1. Be₂CdO₃ (Pbcn): DFT (r2SCAN) density 5.46 g/cc, signed distance to the hull of all other phases (positive above) 65 meV per atom, cohesive energy E_c 5.20 eV atom⁻¹
2. Mn₇Li₅O₁₆ (R3): r²SCAN+U density 4.14 g/cc, signed distance to the hull of all other phases (positive above) -4 meV per atom